First-principles data

HfSiO (P4/nmm, #129) / PBEsol / cell volume per atom 12.7 Å^3/atom
TiSiN2O (Cm) / PBEsol / cell volume per atom 13.0 Å^3/atom
TiSi (Cmmm) / r²SCAN / density of states N(E) averaged over approximately EF ± 0.4 eV 0.548 states/eV per atom
TiHfCN (R3m) / PBEsol / cell volume per atom 10.7 Å^3/atom
In3Ga2As3Sb2 (Cm, #8), neutral antisite indium on the antimony sublattice (In_Sb) (next to 3 Ga and 1 In), relative to the pure elements, supercell of 30 atoms / LDA (remark: doubtful: it includes the strain energy of another functional's geometry) / formation enthalpy 1.48 eV
Hf3Zr2N5 (Immm, #71) / revPBE (remark: doubtful: it includes the strain energy of another functional's geometry) / E_form -1.76 eV/atom
Ag2Ni3Sn2 (C2/m, #12) / PBE / lattice parameter along the a axis 11.99 angstrom / unit-cell edge length b 4.056 angstrom / cell length c 5.405 angstrom / ρ 8.463 g/cm³ / mean nearest-neighbour (NN) spacing 2.597 angstrom / β (conventional cell) 110.1 degrees
HfTiSbP(11-20) surface (P6_3mc, #186), d_slab = 7.5 Å / PBE / density of states N(E) averaged over approximately EF ± 0.2 eV 0.645 states/eV per atom